Formula & Space group & Functional & Average interband ε₂ between 800 and 2500 nm \\
\hline
tetragonal Zr5Si2As & I4/mcm & r2SCAN meta-GGA & 34 \\
ScPt7Ge2 & I4/mmm & r2SCAN meta-GGA & 32 \\